First-principles data

r²SCAN+rVV10 predicts that an Al adatom on Mo(211) (remark: the slab's magnetism may be an artefact) has a d<sub>min</sub>(adatom–Mo) at the saddle point of the lowest-energy hopping path of 2.63 Å, a vertical distance above the clean surface's outermost atom at the saddle of the minimum-barrier hop of 1.36 Å, an atoms-in-molecules (AIM) charge at the saddle point of the minimum-barrier hop of 0.52 e and a Hirshfeld spin moment (absolute value) of the diffusing adatom at the top of the lowest hopping barrier of 0.01 Bohr magnetons. r²SCAN ΔSCF on r²SCAN+rVV10 geometries gives an F atom (in F4S, which has no bond to the surface; bonded to S; F-S 1.55 Å; one of 2 alike) of reacted SF6 (split into F4S (with no bond to the surface) and 2 × F (on Si)) on Si(100)-(2×1), with one F on each dimer atom (coverage 0.85 per nm²) (remark: not checked against measurements; other products may be lower) an initial-state contribution to the F 1s core-level shift relative to F bonded to S in gas-phase SF<sub>6</sub> of 1.21 eV.